DFT results

Q: What does r2SCAN+D3(BJ) give for a 2D sheet of 6H-lead diiodide in P3m1, No. 156 (1-layer-thick film)?
A: The ΔE_f is -0.93 eV per atom.

Q: What does DFT-LDA give for Ta3V3Si2Ge in P-6, No. 174 (remark: doubtful: it includes the strain energy of another functional's geometry)?
A: The ΔE_f is -0.50 eV per atom.

Task: estimate the r2SCAN+D3(BJ)+SOC result for Ta5Nb3N8 in Amm2.
Answer: ΔE_f -1.33 eV per atom

Q: What does DFT (PBEsol) give for Ca2Ni2GaC in Immm, No. 71?
A: The ΔE_f is -0.33 eV per atom.

Q: What does rev-vdW-DF2 give for YZr2Zn9 in R-3m, No. 166 (remark: doubtful: it includes the strain energy of another functional's geometry)?
A: The ΔE_f is -0.31 eV per atom.

Q: What does TPSS give for cadmium(II) telluride in Pnma, No. 62 (remark: doubtful: it includes the strain energy of another functional's geometry)?
A: The ΔE_f is -0.33 eV per atom.
Measurements on CdTe (F-43m) find a formation enthalpy of -92.47 kJ/mol.

Q: What does DFT (PBEsol) give for ZnSnPSb in Cc?
A: The ΔE_f is -0.08 eV per atom.

Task: estimate the HSE06 hybrid DFT result for ordered Ag3In0.5Al0.5 in R-3, No. 148 (remark: doubtful: it includes the strain energy of another functional's geometry).
Answer: ΔE_f -0.01 eV per atom